formula & symmetry & functional & result \\
\hline
CsV₂P₂ & I4/mmm, no. 139 & MACE-MPA-0 (machine-learned potential) & shear modulus (Hill average) 26.20 GPa; Young's modulus (Hill average) 66.07 GPa; elastic constant C11 54.07 GPa; elastic constant C12 31.91 GPa; elastic constant C13 37.71 GPa; elastic constant C33 121.7 GPa \\
Na2ZnSnO4 & P-1 & MACE-MPA-0+D3(BJ) (machine-learned potential) & shear modulus (Hill average) 59.90 GPa; Young's modulus (Hill average) 150.3 GPa; highest zone-centre vibration of the computed cell 586.9 cm⁻¹; energy relative to the C2/m order -3.309 meV/atom; Poisson's ratio (Hill average) 0.255; longitudinal speed of sound in a polycrystal 5.878 km/s \\
cubic K₃Bi & - & PBEsol & shear modulus (Hill average) 6.81 GPa; Young's modulus (Hill average) 17.39 GPa; elastic constant C11 15.92 GPa; elastic constant C12 11.52 GPa; elastic constant C44 13.83 GPa \\
ordered Mg₀.₄Zn₀.₆O & R3m, no. 160 & rigid-ion Morse (force field) & shear modulus (Hill average) 34.53 GPa; Young's modulus (Hill average) 95.65 GPa; elastic constant C11 207.4 GPa; elastic constant C12 112.8 GPa; elastic constant C13 95.48 GPa; elastic constant C33 224.4 GPa \\